{"formula": "WAl2", "sg": "Cmmm", "xc": "LDA", "mean density of states in a window of roughly ±0.2 eV centred on E_F [states/eV per atom]": 0.576}
{"formula": "InBP2", "sg": "R3m", "case": "-3.6% biaxial strain in the (0001) plane", "xc": "GGA-PBE", "mean density of states in a window of roughly ±0.2 eV centred on E_F [states/eV per atom]": 0.217, "⟨v_F⟩ [10⁵ m/s]": 4.437, "strain energy [meV per atom]": 21.63, "half-trace of the in-plane stress tensor (compression negative) [GPa]": -4.606}
{"formula": "Si5C4Ge", "sg": "R3m", "case": "at 5 GPa", "xc": "GFN1-xTB (tight binding)", "mean density of states in a window of roughly ±0.2 eV centred on E_F [states/eV per atom]": 0.166}
{"formula": "YPdCd", "sg": "F-43m", "xc": "LDA", "remark": "doubtful", "mean density of states in a window of roughly ±0.2 eV centred on E_F [states/eV per atom]": 0.560}
{"formula": "Pt2Ni2Ga3Al3", "sg": "Pm", "case": "+3% biaxial strain in the (001) plane", "xc": "LDA", "mean density of states in a window of roughly ±0.2 eV centred on E_F [states/eV per atom]": 0.239}
{"formula": "LaPt2Si", "sg": "R-3m", "xc": "GGA-PBE", "mean density of states in a window of roughly ±0.2 eV centred on E_F [states/eV per atom]": 0.452, "⟨v_F⟩ [10⁵ m/s]": 6.161}
{"formula": "Nb2CSi", "sg": "R-3m", "case": "at 15 GPa", "xc": "r²SCAN", "mean density of states in a window of roughly ±0.2 eV centred on E_F [states/eV per atom]": 0.524, "⟨v_F⟩ [10⁵ m/s]": 4.577}
{"formula": "BaAu5", "sg": "P6/mmm", "case": "+1.5% uniaxial strain along [1-100]", "xc": "PBEsol+SOC", "remark": "doubtful: the k-mesh, or the interpolation on it, may be too coarse", "mean density of states in a window of roughly ±0.2 eV centred on E_F [states/eV per atom]": 0.452}